Computed values

AM05 gives Zr2V4TaMoGe4 (I4mm) (on the lattice of Zr2Ti4TaMoGe4) a calculated bandgap energy of 0.0 eV.